Simulation summary

NaBaB5O9 (space group P21/c) was studied in r²SCAN, where its elastic tensor component C11 equals 177 GPa, its elastic tensor component C12 equals 22.9 GPa, its elastic tensor component C13 equals 13.5 GPa, its elastic tensor component C22 equals 46.4 GPa, its elastic tensor component C23 equals 17.9 GPa and its elastic tensor component C33 equals 45.3 GPa. ordered Sc₃Ga₀.₅Al₀.₅ (space group P4/mmm) was studied in r²SCAN, where its elastic tensor component C11 equals 114 GPa, its elastic tensor component C12 equals 41.4 GPa, its elastic tensor component C13 equals 40.9 GPa, its elastic tensor component C33 equals 115 GPa, its elastic tensor component C44 equals 51.4 GPa and its elastic tensor component C66 equals 51.8 GPa.